First-principles data

Within r2SCAN ΔSCF on r2SCAN+rVV10 geometries, a surface Co atom (bonded to 9 Co, and to C and N of the adsorbate; 0.1 Å below the adsorbate-free surface's top heavy atom) beside intact adsorbed benzotriazole on clean Co(0001) surface (coverage 1.19 per nm²) (remark: its lab check passed, but had no case like this; about the mean of a spin-split line) is found to have a Co 2p3/2 binding energy shift relative to the substrate peak of -0.20 eV, an initial-state contribution to the substrate-referenced cobalt 2p3/2 binding-energy shift of -0.14 eV and a final-state relaxation term in BE(Co 2p3/2) − BE(substrate Co 2p3/2) of -0.06 eV.